Simulation summary

1. Fd-3m Si (111)/P3121 GaPO4 (0001) interface: r2SCAN+rVV10 with HSE06 band edges valence band offset E_v(Si) − E_v(GaPO4) 5.09 eV, conduction band offset E_c(Si) − E_c(GaPO4) -0.506 eV
2. F-43m AlAs (110)/P42/mnm GeO2 (110) interface: r2SCAN+rVV10 with HSE06 band edges valence band offset E_v(AlAs) − E_v(GeO2) 1.98 eV, conduction band offset E_c(AlAs) − E_c(GeO2) 0.206 eV
3. Cmc21 BaMgF4(010) on P63/mmc WS2(0001): r2SCAN+rVV10 work of separation per unit area 0.311 J/m², shortest interatomic distance across the interface 2.95 angstrom, dipole-induced potential shift at the interface -0.210 eV
4. Pnma Li3PO4 (101)/Pm-3m BaSnO3 (100) junction: r2SCAN+rVV10 work of separation per unit area 1.20 J/m², shortest interatomic distance across the interface 1.99 angstrom, dipole-induced potential shift at the interface 0.412 eV
5. Pnma YF3 (101)/Fd-3m Ge (111) junction: r2SCAN+rVV10 work of separation per unit area 0.610 J/m², shortest interatomic distance across the interface 1.89 angstrom, dipole-induced potential shift at the interface -0.687 eV
6. I-42d CuAlS2(101) on 6H SiC(10-10): r2SCAN+rVV10 shortest interatomic distance across the interface 1.84 angstrom
7. I41/amd Sn(100) on P63/mmc Zr(0001), fit 2: r2SCAN+rVV10 work of separation per unit area 3.20 J/m², shortest interatomic distance across the interface 3.06 angstrom, work function difference (Sn minus Zr) -0.272 eV
8. P-3m1 La2O3(0001) on F-43m ZnS(111)A: r2SCAN+rVV10 work of separation per unit area 0.945 J/m², shortest interatomic distance across the interface 1.99 angstrom, dipole-induced potential shift at the interface -1.51 eV